Simulation summary

When cubic zinc-blende BeO with 33.3% of the cations substituted by Zn (no applied stress, one SQS realization with cell contents Be32Zn16O48) is calculated with DFT-LDA (remark: not checked against measurements), the lattice constant a is 4.003 Å. We ran r2SCAN+rVV10 on zinc blende GaN co-doped with 8.33% Ca and 4.17% Nb on the cation sites (no applied stress, one SQS realization with cell contents Ga42Ca4Nb2N48) (remark: not checked against measurements) and found that its lattice constant a is 4.566 Å. When zinc blende GaN with Sr on 4.17% of the cation sites and Ti on 4.17% of the cation sites (stress-free, one quasi-random Ga44Sr2Ti2N48 cell) is calculated with DFT-LDA (remark: not checked against measurements), the lattice constant a is 4.501 Å. We ran DFT (PBEsol) on rutile TiO2 with 1 Ti replaced by Er and 1 O by F in a supercell of 16 formula units (lowest-energy configuration in the search, zero-stress geometry, symmetry Cm, a ≤ b along the parent rutile axes) (remark: not checked against measurements; the rutile cell can't hold a distortion that may lower it) and found that its lattice constant a is 4.622 Å, its lattice constant b is 4.622 Å, its lattice constant c is 2.976 Å, its volume per formula unit is 31.79 Å³ and its largest deviation of a cell angle from 90° is 0.1 degrees. We ran r2SCAN meta-GGA on layered hexagonal (held flat) AlN with Ca on 8.33% of the cation sites and Ti on 8.33% of the cation sites (clamped to the wurtzite phase's (0001) plane at 0% biaxial strain, one quasi-random Al40Ca4Ti4N48 cell) (remark: not checked against measurements) and found that its lattice constant a is 3.184 Å and its lattice constant c is 4.489 Å. When layered hexagonal (held flat) GaN with Mg on 16.7% of the cation sites and Ta on 8.33% of the cation sites (stress-free, one quasi-random Ga36Mg8Ta4N48 cell) is calculated with DFT (PBEsol) (remark: not checked against measurements), the lattice constant a is 3.392 Å and the lattice constant c is 4.552 Å. We ran DFT-LDA on cubic rocksalt (B1) GaN with beryllium and silicon substituting 25% and 25% of the cations, respectively (no applied stress, one SQS realization with cell contents Ga24Be12Si12N48) (remark: not checked against measurements) and found that its lattice constant a is 4.076 Å. When wurtzite-type AlN with indium substituted on 8.33% and gadolinium on 8.33% of the cation sites (no applied stress, one SQS realization with cell contents Al40In4Gd4N48) is calculated with r2SCAN meta-GGA (remark: not checked against measurements), the lattice constant a is 3.204 Å and the lattice constant c is 5.114 Å. We ran DFT (PBEsol) on layered hexagonal (held flat) AlN with Mg on 6.25% of the cation sites and W on 2.08% of the cation sites (stress-free, one quasi-random Al44Mg3WN48 cell) (remark: not checked against measurements) and found that its lattice constant a is 3.322 Å and its lattice constant c is 4.164 Å. We ran DFT (PBEsol) on layered hexagonal AlN (layers constrained to be planar) co-doped with 2.08% Ca on the cation sublattice and 2.08% O on the anion sublattice (no applied stress, one SQS realization with cell contents Al47CaN47O) (remark: not checked against measurements) and found that its lattice constant a is 3.311 Å and its lattice constant c is 4.168 Å. When B6Nb5 (Cmmm) (with b the longer of the a and b axes) is calculated with r2SCAN meta-GGA, the lattice constant a is 3.1541 Å, the lattice constant b is 22.8018 Å and the lattice constant c is 3.3053 Å. We ran DFT-LDA on rock salt Al0.75Sc0.25N with P on 4.17% of the anion sites (no applied stress, one SQS realization with cell contents Al36Sc12P2N46) (remark: not checked against measurements) and found that its lattice constant a is 4.185 Å.